orthorhombic Ag3Au3In2 [Pmm2]
functional: optB88-vdW
formation energy: 0.02 eV per atom

Sb4S3Te3, 2D sheet
functional: DFT-HSE06
remark: doubtful
electron affinity: 4.10 eV

tetragonal ScHfRu2 [P4/mmm]
functional: DFT-PBE
lowest optical phonon at the zone centre (negative if imaginary): 111.2 cm⁻¹

trigonal V2NbB2C [P-3m1]
functional: DFT-r2SCAN
calculated band gap: 0.00 eV

ZnSe [P4/nmm]
functional: MACE-MPA-0+D3(BJ) (machine-learned potential)
shear modulus (Hill average): 15.50 GPa
Young's modulus (Hill average): 39.07 GPa
elastic constant C11: 63.63 GPa
elastic constant C12: 15.80 GPa
elastic constant C13: 18.79 GPa
elastic constant C33: 27.98 GPa
experiment: ZnSe (F-43m): shear modulus 28.5 GPa (polycrystal), Young's modulus 71 GPa (298 K, Irtran 4)

WIrO4 [Cmmm]
functional: PET-OMat-S (machine-learned potential)
remark: doubtful: it relaxed to a cell whose proportions differ from the given one's by over 8%; without LO-TO splitting
highest zone-center phonon: 758 cm⁻¹

monoclinic CdPbO2 [P21/m], (010) surface plane, 6.0 Å film
functional: DFT-PBE
calculated band gap: 1.99 eV

Mg3CdSSeTe2 [Pmm2]
functional: DFT-PBEsol
formation energy: -0.88 eV per atom

TaW2ReSe8 [Pmm2], V substituting for W (site 1 of 2), 1 in 4
functional: PBE+D3(BJ)
substitution energy: -0.40 eV

karrooite (MgTi2O5) [Cmcm], (001) surface, 5.0 Å film
functional: DFT-PBE
electron affinity: 3.30 eV

BN, neutral nitrogen-site vacancy in a sheet, under +1.6% of biaxial strain in its plane, 32-atom cell
functional: DFT-PBE
electron affinity: 2.61 eV

rutile TiO2 [P42/mnm], Cl substituting for O, 1 in 16
functional: MACE-MPA-0 (machine-learned potential)
substitution energy: 2.84 eV